First-principles data

With optB88-vdW, we obtain for a nanosheet of ordered W0.5Mo0.5Se2 a ΔHf of -0.43 eV per atom. Calculations on orthorhombic Cu2SeSO8 (Amm2) with PBEsol yield a ΔHf of -0.87 eV per atom. With rVV10, we obtain for hexagonal SnGe2Si3C6 (P-62m) an average volume per atom of 16.4 Å^3/atom. Calculations on rhombohedral MgZnSiGeO6 (R3) with rigid-ion Morse (force field) yield an elastic stiffness coefficient c44 of 63.45 GPa, a highest phonon frequency at q = 0 for the cell used in the calculation of 893.4 cm^-1, a mixing energy relative to MgZnGe2O6 and MgZnSi2O6 in the R3 structure of 9.067 meV/atom, an isotropic Poisson ratio (VRH) of 0.304, a longitudinal sound velocity vl (polycrystalline) of 7.976 km s⁻¹ and a shear sound speed (polycrystalline) of 4.232 km s⁻¹. With r²SCAN+rVV10, we obtain for trigonal Ga4TeSe2S (P3m1) a theoretical maximum bandgap in the neighbourhood of the Fermi energy of 0.951 eV and a theoretical gap between the highest occupied and lowest unoccupied levels of 0.951 eV. Calculations on the orthorhombic Ga2AlPAs2 (010) surface (Imm2) (thickness t = 12.0 Å) with HSE06@PBE yield an ionisation energy of 5.52 eV. With LDA, we obtain for the BCT-ZnO (100) surface (thickness t = 11.1 Å) an ionisation energy of 5.95 eV. Experimentally, ZnO (P63mc) has an ionisation energy of 7.3 eV (n-type, photoelectric emission). Calculations on rhombohedral Al3InSb3N (R3m) with r2SCAN yield a crystallographic density Dx of 4.864 g/cm^3, a nearest-neighbor distance averaged over all atoms of 2.279 Å, a lattice constant a of 8.181 Å, a c of 10.16 Å, an average distance from In to the nearest atom of 2.417 Å and an average distance from Al to the nearest atom of 1.961 Å. Calculations on a neutral S vacancy defect (site 1 of 3) in trigonal HfZrS3Se (P3m1) (24 atoms per supercell, pure elements as reference) with r²SCAN+D3(BJ) yield a formation enthalpy of 4.73 eV. With PBE, we obtain for the trigonal Ti3CN2 (10-10) surface (P-3m1) (thickness t = 10.5 Å) a surface formation energy of 2.94 J m-2. Calculations on orthorhombic GaAl2N3 (Cmc2_1) with MACE-MPA-0 (machine-learned potential) yield an average volume per atom of 11.0 Å^3/atom. With r2SCAN, we obtain for the monoclinic Pb3Se2Te (010) surface (C2/c) (thickness t = 13.2 Å) a nearest-neighbor distance averaged over all atoms of 2.925 Å, a z_max − z_min of the slab's atomic positions of 11.70 Å and a smallest interatomic separation of 2.867 Å. With PBE+D3, we obtain for the KCl (001) surface (thickness t = 12.5 Å) an E_vac − E_CBM of 1.16 eV. Measurements on KCl (Fm-3m) find an electron affinity of 0.38 eV (single crystal, additively coloured crystal with K colloids, 300-450 C, assuming metal work function 2.2 eV, electronic conductivity temperature dependence). Calculations on a neutral Li interstitial in CuAu-ordered InGaSb2 (P-4m2) (32-atom cell, from the pure elements) with PBE (remark: doubtful: it includes the strain energy of another functional's geometry) yield a formation enthalpy of 0.06 eV. Calculations on the orthorhombic ordered WGe0.5Si1.5 (010) surface (Cmmm) (thickness t = 4.0 Å) with r²SCAN+SOC yield a DOS within ~0.2 eV of EF of 0.885 states/eV per atom. With PBEsol, we obtain for the (100) surface of TiAl2 (Cmmm) (9.8 Å film) a surface formation energy of 1.92 J m-2.